Computed values

r2SCAN on HSE06 geometries gives Ge on Si's site next to P on Si's site in α-quartz SiO2 (space group P3221) (charge 0, spin 1/2, about C1 symmetry, nucleus: O with 1 Si at 1.60 Å and 1 Ge at 1.78 Å, 1.78 Å from the atom with the most spin, the higher in isotropic coupling's size of 2 such) (remark: this charge is never the stable one) a ¹⁷O NQCC of -6.08 MHz and a net unpaired spin inside the atomic Voronoi polyhedron of 0.038 electrons.
DD-PBE0 on HSE06 geometries gives Ag on Ga's site in InGaZnO4 (space group P2/m) (Ga and Zn ordered in rows, charge -1, spin 1/2, about Cs symmetry, nucleus: O with 1 Ga at 1.82 Å, 2 Zn at 1.92 to 2.13 Å and 1 Ag at 2.22 Å, 2.22 Å from the atom with the most spin, mean of 2 alike) (remark: the sign means little, as η is near 1) a ¹⁷O NQCC of 3.04 MHz.
r2SCAN on HSE06 geometries predicts that the point defect P_Al in α-aluminum(III) oxide (charge -1, spin 1/2, about C3 symmetry, nucleus: O with 3 Al at 1.84 to 1.94 Å and 1 P at 1.88 Å, 1.88 Å from the atom with the most spin, mean of 3 alike) has a ¹⁷O NQCC of 1.95 MHz and a net unpaired spin inside the atomic Voronoi polyhedron of 0.042 electrons.
r2SCAN on HSE06 geometries predicts that the point defect O_i in ferroelectric orthorhombic hafnium(IV) oxide (charge -1, spin 1/2, about C1 symmetry, nucleus: O with 3 Hf at 2.03 to 2.18 Å, 2.37 Å from the atom with the most spin) (remark: this charge is never the stable one; the electron may be partly the host's own) has a ¹⁷O NQCC of 1.09 MHz and a net unpaired spin inside the atomic Voronoi polyhedron of 0.018 electrons.
r2SCAN on HSE06 geometries predicts that a nearest-neighbor V_Zn–H_i pair in zinc monoxide (ZnO) (charge +1, spin 1, about Cs symmetry, nucleus: O with 3 Zn at 1.93 Å and 1 H at 2.20 Å, 3.34 Å from the atom with the most spin) has a ¹⁷O NQCC of 1.58 MHz and a net unpaired spin inside the atomic Voronoi polyhedron of 0.097 electrons.
r2SCAN on HSE06 geometries predicts that a vacancy of Si in HfSiO4 (space group I41/amd) (charge +1, spin 3/2, about Cs symmetry, nucleus: O with 1 O at 1.31 Å and 2 Hf at 2.21 to 2.84 Å, 6.54 Å from the atom with the most spin) (remark: this charge is never the stable one; a lower, rearranged state exists; the state is in doubt; the ground state is unsure; the sign means little, as η is near 1) has a ¹⁷O NQCC of -14.2 MHz.